Simulation summary

transition-state theory on optB88-vdW//r2SCAN+rVV10 run on bare Ru(0001) surface, reaction [C2H5S]* + Hf(NMe2)4 → NMe2* + [C2H5S]Hf(NMe2)3 (Hf(NMe2)4 = tetrakis(dimethylamido)hafnium) at a full inhibitor layer of diethyl sulfide (bound by Et2S → C2H5S* + C2H5*; 2.5 per nm²), less one molecule per cell,, lateral cell area 1.57 nm², under 10 Pa of gas (remark: not checked against measurements; no saddle was found; the products lie above the transition state; with estimated vibrations) finished: log10 of the net rate per site in s⁻¹, ignoring competing reactions (150 °C) = -10.9, log10 of the net rate per site in s⁻¹, ignoring competing reactions (250 °C) = -8.0, log10 of the net rate per site in s⁻¹, ignoring competing reactions (350 °C) = -6.2
r2SCAN+rVV10 run on bare Mo(110), reaction MoOCl4 → MoOCl3* + Cl* at a full inhibitor layer of butanal (bound by butanal → C4H7O* + ½ H2; 5.9 per nm²), less one molecule per cell,, 1.54 nm² cell (remark: not checked against measurements; a product has no bond to the surface, and might desorb) finished: reaction energy (from the separated reactants to the adsorbed products) = -2.05 eV
DFT-r2SCAN run on the Rh vacancy on fcc Rh(100), ideal cut (remark: not checked against measurements; may include the magnetism of the slab's underside; uses lower magnetic states in which it wasn't relaxed) finished: formation energy (against the bulk) = 0.62 eV
DFT-r2SCAN run on InGaZnO4 (amorphous, quench rate = 270 K/ps), Zn atom (bonded to 4 O; 2.48 Å from the defect) at an O vacancy holding two H (charge +2; as one H on metal and a hydroxyl; the missing O was bonded to 2 In and 2 Ga; nearest metals Ga at 1.8 Å, In at 2.0 Å, Ga at 2.4 Å, In at 2.6 Å and In at 3.7 Å) (remark: such values missed their lab check; a learned potential made the glass; the sign means little, as η is near 1) finished: quadrupole coupling C_Q of ⁶⁷Zn = -40.0 MHz, field-gradient asymmetry η = 0.96